With PBEsol ΔSCF on r2SCAN+rVV10 geometries, we obtain for a Cl atom (in AlCl2; bonded to Al, and to Ta of the surface) of the adsorbed product of the step AlCl3 → AlCl2* + Cl* on adsorbate-free Ta (110) facet (adsorbate coverage of 0.81 per nm²) (remark: its lab check passed, but had no case like this; the product may have lower forms) a core-level Cl 2p3/2 binding energy (from the Fermi level, calibrated to one measured line) of 199.00 eV. With RPBE//r2SCAN+rVV10, we obtain for the reaction YCl3(CH3CN)* + 3 H* (on O) → Y vacancy holding 3 H + YCl3(CH3CN)(g) at a top Y atom (originally bonded to 5 O) on clean bixbyite Y2O3(111) (lateral cell area of 1.94 nm²) (remark: not checked against measurements; a state may be metastable) a desorption energy of the etch product of 3.79 eV. Calculations on the gas-phase ligand exchange Pt(MeCp)(CH3)3 + SiH(CH3)3 → PtH(MeCp)(CH3)2 + Si(CH3)4 with PW6B95-D3(BJ)//ωB97X-D3(BJ) (remark: not checked against measurements; part of the path wasn't followed, so the barrier may be higher; a far lower saddle may exist) yield an activation enthalpy at 298 K (from separated reactants, singlet path) of 179.2 kJ/mol. Calculations on an O atom (bonded to 3 In; 2.84 Å from the defect) at an O vacancy holding one H (charge -1; as H on metal; the missing O was bonded to 1 In and 2 Ga; nearest metals Ga at 2.0 Å, Ga at 2.2 Å, In at 2.3 Å, In at 2.8 Å and In at 3.5 Å) in a-InGaO (In:Ga = 1:1) with r2SCAN meta-GGA (remark: not checked against measurements; a learned potential made the glass; metals trap two of the electrons, and in HSE06 such forms are almost never as stable as charge +1; includes a lasting rearrangement of the glass; without the cell's charged background, about 0.2 eV higher per unit of positive charge; with the core hole its sign may differ) yield an initial-state O 1s binding-energy shift (relative to its element's mean in the defect-free film) of -0.06 eV and an initial-state O 1s binding-energy shift (relative to the same atom without the defect) of 0.37 eV. With r2SCAN+rVV10, we obtain for BCl3 on GaN(0001) carrying Cl at a 3:4 ratio to the top Ga atoms (undissociated, 0.95 molecules/nm²) (remark: not checked against measurements; distant slab atoms move, so it may depend on the cell's size; the slab has an unscreened polarization field) an adsorption energy (negative if bound) of -0.31 eV. With HSE06 (partly with r2SCAN force constants) + T-matrix and Boltzmann transport, we obtain for Pt on Zn's site in wurtzite ZnO in P63mc (neutral, 2 unpaired electrons, Pt relaxed off the site, 1e20 defects/cm³, 300 K, relaxation-time approximation) (remark: the same calculation in r2SCAN missed its lab check; leaves out scattering by the defect's spin or reorientation) a phonon frequency (below which 50% of the heat is carried) of 3.0 THz and a phonon mean free path (below which 50% of the heat is carried) of 32 nm. Calculations on a Rh atom occupying an Al lattice site (RhAl) in α-Al2O3 (charge -3, spin 1/2, about C1 symmetry, nucleus: Rh with 3 O at 2.05 to 2.12 Å and 1 Al at 2.29 Å, part of the defect and with the most spin) with r2SCAN on HSE06 geometries (remark: this charge is never the stable one) yield a net spin on the atom (in its Voronoi cell) of 0.843 electrons. With DFT-LDA, we obtain for layered hexagonal (held flat) AlN with Zn on 16.7% of the cation sites and Hf on 16.7% of the cation sites (clamped to the wurtzite phase's (0001) plane at -3% biaxial strain, one quasi-random Al32Zn8Hf8N48 cell) (remark: not checked against measurements) a lattice constant a of 3.097 Å and a lattice constant c of 4.902 Å. With r2SCAN meta-GGA, we obtain for an O atom (neighbours Zn at 1.86 Å (which has 2 O), Zn at 1.94 Å (4 O), In at 2.06 Å (5 O); 3.39 Å from the defect) at an O vacancy holding one H (charge -1; as H on metal; the missing O was bonded to 1 In and 3 Zn; nearest metals Zn at 1.7 Å, Zn at 1.9 Å, Zn at 2.0 Å, In at 2.4 Å and Zn at 3.6 Å) in amorphous indium gallium zinc oxide with an atomic ratio of In:Ga:Zn = 1:1:4 (remark: not checked against measurements; a learned potential made the glass; it may ionize in a larger cell; metals trap two of the electrons, and in HSE06 such forms are almost never as stable as charge +1; includes a lasting rearrangement of the glass; without the cell's charged background, about 0.2 eV higher per unit of positive charge; with the core hole its sign may differ) an initial-state O 1s binding-energy shift (relative to its element's mean in the defect-free film) of -0.53 eV and an initial-state O 1s binding-energy shift (relative to the same atom without the defect) of -1.33 eV. With DD-PBE0 on HSE06 geometries, we obtain for the Al–S complex (AlHf–SO) in monoclinic HfO2 in P2_1/c, #14 (charge 0, spin 1/2, on the O site with 3 Hf at a mean 2.08 Å, about C1 symmetry, nucleus: Hf with 7 O at 2.04 to 2.27 Å, 3.53 Å from the atom with the most spin) (remark: this charge is never the stable one; the isotropic part lacks core polarization) an isotropic ¹⁷⁷Hf hyperfine coupling a of -8.71 MHz and an axial ¹⁷⁷Hf hyperfine coupling b (A∥ = a + 2b) of 0.43 MHz. Calculations on a free-standing [110] nanowire (d = 1.35 nm) of cubic CoSi in P2_13, #198 (modeled as a periodic Co42Si42 cell of 84 atoms) with RPBE on rescaled r2SCAN geometries (remark: not checked against measurements) yield an excess energy over the bulk crystal (0 K) of 0.430 eV/atom and an excess energy per nominal surface area (0 K) of 2.13 J/m². With HSE06 hybrid DFT, we obtain for Co in an interstitial position (Co(i)) in cubic ordered Mg0.75Cd0.25Te in P-43m, #215 (alloy with an ordered atomic arrangement) (remark: a lower state may be missing; this method missed its lab check) a highest stable charge of 2 e and a lowest stable charge of -1 e. Calculations on an ordered monolayer of the carboxylic acid C12H24O3 (R-COOH → RCOO* + ½ H2, R = 11-hydroxyundecyl) on Al(111) (clean surface) (3.63 × 10¹⁴ molecules/cm², 1 per cell) with rev-vdW-DF2 (remark: this kind of calculation missed its lab check) yield a monolayer thickness (from the uncoated surface's top atom to the molecules', not counting H) of 12.5 Å. With HISS, we obtain for a Ge atom occupying a Hf lattice site (GeHf) in ordered Hf0.5Zr0.5O2 in Pc, #7 (spin state with total moment 0 μB for defect charge 0 and 1 μB for defect charge -1) (remark: one charge is never the lowest (negative U); such values missed their lab check) a vertical photoionization energy (electron release from charge -1) of 3.77 eV. Calculations on interstitial Hf in amorphous Ru50Zr50 (largest interstitial voids as initial sites, relaxed, arithmetic mean over sites) with r2SCAN meta-GGA (remark: a learned potential made the glass) yield a Bader charge of Hf (at rest) of 1.10 e, a Bader volume of Hf (at rest) of 15.9 Å³, a magnetic moment of Hf (at rest) of 0 μB and a distance from Hf to its nearest atom (at rest) of 2.57 Å. Calculations on a Zn atom (bonded to 5 O; 3.87 Å from the defect) at an O vacancy (charge +2; the missing O was bonded to 1 Ga and 3 Zn; nearest metals Zn at 2.1 Å, Zn at 2.3 Å, Zn at 2.5 Å, Ga at 3.1 Å and Zn at 3.3 Å) in a-GaZnO (Ga:Zn = 1:2) with r2SCAN meta-GGA (remark: not checked against measurements; a learned potential made the glass; includes a lasting rearrangement of the glass; without the cell's charged background, about 0.2 eV higher per unit of positive charge; with the core hole its sign may differ) yield an initial-state Zn 1s binding-energy shift (relative to its element's mean in the defect-free film) of 0.43 eV and an initial-state Zn 1s binding-energy shift (relative to the same atom without the defect) of 0.34 eV.